Simulation summary

Task: estimate the HSE06 on r2SCAN geometries result for a Ga atom (bonded to 4 O at 1.86 to 1.92 Å) in In-Ga-O in the amorphous phase (In:Ga at. ratio 1:5) (defect-free, quenched sample 8) (remark: such values missed their lab check; a learned potential made the glass).
Answer: quadrupole coupling C_Q of ⁷¹Ga -12.0 MHz

Q: What does LAK on r2SCAN geometries give for an O atom (bonded to 1 In, 1 Ga and 2 Zn; 3.37 Å from the defect) at an O vacancy (charge +2; the missing O was bonded to 2 Ga and 1 Zn; nearest metals Ga at 2.0 Å, Zn at 2.5 Å, Zn at 3.1 Å, Ga at 3.2 Å and Zn at 3.4 Å) in non-crystalline In–Ga–Zn oxide with [In]:[Ga]:[Zn] = 1:3:6 (remark: such values missed their lab check; a learned potential made the glass; includes a lasting rearrangement of the glass)?
A: The quadrupole coupling C_Q of ¹⁷O is -3.45 MHz.

Q: What does HSE06 on r2SCAN geometries give for a Ga atom (neighbours O at 1.83, 1.84, 1.84 and 1.87 Å; nearest metal Ga at 2.86 Å; 2.46 Å from the defect) at an O vacancy (charge +2; the missing O was bonded to 3 Ga; nearest metals Ga at 2.2 Å, Ga at 2.4 Å, Ga at 2.5 Å, Ga at 2.5 Å and Ga at 2.8 Å) in Ga-Zn-O in the amorphous phase (Ga:Zn at. ratio 5:1) (remark: such values missed their lab check; a learned potential made the glass; includes a lasting rearrangement of the glass)?
A: The quadrupole coupling C_Q of ⁷¹Ga is 11.0 MHz and the field-gradient asymmetry η is 0.31.

Q: What does RPBE//rev-vdW-DF2 give for Al(C$_2$H$_5$)$_2$* → Al(C$_2$H$_5$)* + C$_2$H$_5$* on Al-terminated Ni$_2$Al$_3$(10-11) (remark: the saddle has no imaginary mode on a rigid slab)?
A: The activation barrier from the adsorbed reactant is 0.00 eV.